Simulation summary

HSE06+D3(BJ) run on HfPt3S8 (P-3m1), -1.5% biaxial strain in the (0001) plane (remark: without LO-TO splitting) finished: highest phonon wavenumber at q = 0 (without LO–TO splitting) = 376 cm⁻¹
AM05 run on CdSr2O3 (I4/mmm, No. 139) finished: theoretical Eg = 1.5 eV
AM05 run on SnAg2STeSe (Cc, No. 9) finished: E_f = -0.1 eV per atom
HSE06 hybrid DFT run on GaRu3Ti2 (P4/mmm, No. 123) finished: elastic tensor component C44 = 91.55 GPa, Poisson's ratio νH in the Hill approximation = 0.288, polycrystalline longitudinal sound velocity = 6.544 km/s, transverse wave speed cT in a polycrystalline solid = 3.571 km/s, elastic-constant Debye temperature TD = 492.6 K